First-principles data

[HSE] near-interface Ge dangling bond with three Ge back-bonds at GeO2/Ge(001), 1.5 Å into the Ge from interface 2, total charge 0, reaction: Ge-H + H2O → Ge-OH + H2 (remark: one path at one site in one model; not checked against measurements): energy of the initial state with respect to a lone neutral passivated site and a free H2O molecule = 0.04 eV, transition-state energy relative to the isolated neutral passivated site and gas-phase H2O = 1.98 eV
[HSE] Ga dangling bond back-bonded to three N atoms near the interface of SiO2 on the polar faces of GaN, 0.7 Å into the GaN from interface 1, the Ga face, (0001), of GaN against SiO2, total charge 0, reaction: among the atoms of Ga-H + H2O, a step that breaks Ga-H and O-H and forms Ga-O, Ga-H and H-H (remark: one path at one site in one model; not checked against measurements): energy of the initial state with respect to a lone neutral passivated site and a free H2O molecule = -1.26 eV, energy of the final configuration relative to an isolated uncharged passivated centre and one H2O molecule in vacuum = -0.25 eV